DFT results

At the TM level, a Ni substitutional on Ta (Ni$_{\mathrm{Ta}}$) (site 2 of 2) in 4Hb-TaSe$_2$ (#194) (1 of 12 replaced) shows an electronic density of states near the Fermi level (within about 0.4 eV) of 0.615 states/eV per atom, a spin polarization near the Fermi level of -0.38 % and a maximum spin magnetic moment on a single atom of 0.066 Bohr magnetons.

According to MS0, Ta$_3$BaK$_2$O$_9$ (#164) has an electronic density of states near the Fermi level (within about 0.4 eV) of 0.146 states/eV per atom.

At the r2SCAN level, a neutral P monovacancy (V$_{\mathrm{P}}$) in La$_2$SrP (#8) (36 atoms/cell) shows an electronic density of states near the Fermi level (within about 0.4 eV) of 1.310 states/eV per atom.

At the PBEsol level, a neutral Au monovacancy (V$_{\mathrm{Au}}$) in Ga$_6$Au$_3$Sr$_2$ (#157) (33 atoms/cell) shows an electronic density of states near the Fermi level (within about 0.4 eV) of 0.418 states/eV per atom.

At the r2SCAN level, Y$_3$Ca$_2$S$_6$ (#12) (remark: doubtful) shows an electronic density of states near the Fermi level (within about 0.4 eV) of 0.240 states/eV per atom.

According to r2SCAN, an Al substitutional on Cu (Al$_{\mathrm{Cu}}$) in CuCa$_2$O$_3$ (#71) (1 of 5 replaced) has an electronic density of states near the Fermi level (within about 0.4 eV) of 0.150 states/eV per atom.

At the PBEsol level, Cd substituting for Ga in ScAuGa (P-6m2) (1 in 12) shows an electronic density of states near the Fermi level (within about 0.4 eV) of 0.532 states/eV per atom.

At the PBEsol level, a Mn substitutional on Ni (Mn$_{\mathrm{Ni}}$) in NiSi$_2$ (#139) (-0.75% biaxial strain in the (001) plane, 1/8 doping) shows an electronic density of states near the Fermi level (within about 0.4 eV) of 0.244 states/eV per atom.

At the HSE06 level, a B substitutional on C (B$_{\mathrm{C}}$) in Hf$_4$C$_2$AsTe (#187) (1 of 8 replaced) shows an electronic density of states near the Fermi level (within about 0.4 eV) of 0.292 states/eV per atom.

According to MS2, Ta$_2$HfSi$_2$ (#127) has an electronic density of states near the Fermi level (within about 0.4 eV) of 0.293 states/eV per atom.

According to HSE06, RhNb$_4$Ti$_4$ (#139) has an electronic density of states near the Fermi level (within about 0.4 eV) of 1.028 states/eV per atom.

At the r2SCAN level, an Au substitutional on Pd (Au$_{\mathrm{Pd}}$) in Ag$_2$PdY$_3$ (#123) (1 of 4 replaced) shows an electronic density of states near the Fermi level (within about 0.4 eV) of 0.680 states/eV per atom.